Computed values

* Hf(MeCp)2Me(OMe) adsorbed on Ru(0001), with a full layer of H in fcc hollows, undissociated, 0.63 molecules/nm²: r2SCAN+rVV10 min. nonbonded d(H···Ru), H in adsorbate, Ru in surface 2.76 Å, maximum change in Hf–C bond length upon adsorption 0.011 Å, maximum change in Hf–O bond length upon adsorption 0.010 Å